First-principles data

| Formula | Case | Method | Largest harmonic vibrational wave number ν̃ [1/cm] |
|---|---|---|---|
| monocation [Fe(C3H4N2)(OH)(H2O)4]⁺ in water solution | octahedral, quintet, ligand bound by 1 ring N, protonated at ring N; ligand, in any protonation state: imidazole | B3LYP-D4/C-PCM with no outer waters | 3837 |
| [Ta(CH3O3S)(OH)4(H2O)] in water | distorted octahedral, singlet, ligand bound by 1 sulfuryl O; ligand, in any protonation state: methanesulfonate | B3LYP-D4/C-PCM with no outer waters | 3822 |
| [Pb(C3H2O4)(H2O)3] in water | distorted seesaw, singlet, ligand bound by 1 carboxyl O; ligand, in any protonation state: malonate | B3LYP-D4/C-PCM with no outer waters | 3800 |
| monoanion [Pb(C6H5O7)(H2O)2]⁻ in water solution | roughly square pyramidal, singlet, ligand bound by 1 alcohol OH and 2 carboxyl O, protonated at coordinated alcohol O; ligand, in any protonation state: citrate | B3LYP-D4/C-PCM with no outer waters | 3830 |
| [TiO(C3H2O4)(OH)2]2- in aqueous media | distorted square pyramidal, singlet, ligand bound by 2 carboxyl O; ligand, in any protonation state: malonate | B3LYP-D4/C-PCM with no outer waters | 3812 |
| monocation [Pb(H2PO4)(H2O)4]⁺ in water solution | roughly square pyramidal, singlet, ligand bound by 1 phosphoryl O, protonated at phosphoryl O ×2; ligand, in any protonation state: phosphate | B3LYP-D4/C-PCM with no outer waters | 3829 |
| [WO3(C6H4O2)(H2O)]2- in aqueous media | distorted octahedral, singlet, ligand bound by 2 phenolic O; ligand, in any protonation state: catecholate | B3LYP-D4/C-PCM with no outer waters | 3834 |
| [Rh(OH)(H2O)5]²⁺(aq) | octahedral structure, 2S + 1 = 1 | B3LYP-D4/C-PCM with no outer waters | 3791 |
| monoanion [TeO2(OH)]⁻ in water solution | trigonal pyramidal, spin multiplicity 1 | B3LYP-D4/C-PCM with no outer waters | 3721 |
| [PtCl(OH)3(H2O)2] in water | octahedral structure, 2S + 1 = 1 | B3LYP-D4/C-PCM with no outer waters | 3756 |
| monocation [Mg(H3SiO4)(H2O)5]⁺ in water solution | octahedral, singlet, ligand bound by 1 O, protonated at O ×3; ligand, in any protonation state: silicate | B3LYP-D4/C-PCM with no outer waters | 3841 |
| aqueous [Sc(OH)(H2O)5]²⁺ | octahedral, singlet | B3LYP-D4/C-PCM with no outer waters | 3885 |
| monocation [Cu(C3H4N2)2]⁺ in water solution | linear, singlet, ligand bound by 2 ring N, protonated at ring N ×2; ligand, in any protonation state: pyrazole | B3LYP-D4/C-PCM with no outer waters | 3600 |
| [RuF5(H2O)]2- in aqueous media | octahedral, spin multiplicity 2 | B3LYP-D4/C-PCM with no outer waters | 3794 |
| [Y(H3SiO4)(H2O)7]²⁺(aq) | dodecahedral, singlet, ligand bound by 1 O, protonated at O ×3; ligand, in any protonation state: silicate | B3LYP-D4/C-PCM with no outer waters | 3844 |
| [WO2Cl(OH)3]2- in aqueous media | six-coordinate, distorted octahedral, singlet spin state | B3LYP-D4/C-PCM with no outer waters | 3800 |